First-principles data

compound, space group, case, theory, volume [Å3/atom]
orthorhombic GeSi2O6, C222, "(100) biaxial strain, ε = +2.4%", DFT (PBEsol), 15
monoclinic ordered Mg0.25Cd0.25Zn0.5Te, Cm, "(001) biaxial strain, ε = +0.75%", PET-OMAD-S (machine-learned potential), 31